MnP-type NiSi [Pnma], (001) surface, 11.2 Å film
functional: DFT-PBEsol
electronic DOS in a window of about ±0.2 eV centered on the Fermi energy: 0.400 states/eV per atom

Hf2NiCu [No. 38]
functional: optB88-vdW
electronic DOS in a window of about ±0.2 eV centered on the Fermi energy: 0.963 states/eV per atom
average Fermi velocity: 2.221 10⁵ m/s

ordered Sn0.5Si0.5O2, (010) film, ~9 Å slab cut parallel to {100} of the tetragonal parent structure, with Se occupying the outermost O sites
functional: DFT-HSE06
calculated minimum vertical band gap: 1.711 eV

ordered BaSr0.5Ca1.5Hg2 [No. 6]
functional: DFT-PBE
remark: doubtful: it relaxed to a cell whose proportions differ from the given one's by over 8%
calculated band gap: 0.00 eV

Cu2As (001) [No. 129], thickness t = 5.9 Å
functional: PBE+D3(BJ)
electronic DOS in a window of about ±0.2 eV centered on the Fermi energy: 0.450 states/eV per atom

RhCoAl2 [No. 123], neutral Rh vacancy (V_Rh), 32-atom host supercell
functional: rSCAN
electronic DOS in a window of about ±0.4 eV centered on the Fermi energy: 0.315 states/eV per atom
spin polarization near the Fermi level: 27.14 %
total magnetic moment per cell: 3.297 Bohr magnetons
largest single-site spin moment (m_max): 0.705 Bohr magnetons

Ca3PbF8 [Pm-3m], neutral Pb-on-Ca antisite, 24-atom cell, from the pure elements
functional: SevenNet-0 (machine-learned potential)
formation enthalpy: 4.76 eV

ordered Si0.5Ge0.25Sn0.25 [No. 156], Pb replacing Sn (Pb_Sn), 1 of 9 replaced
functional: rSCAN
electronic DOS in a window of about ±0.4 eV centered on the Fermi energy: 0.061 states/eV per atom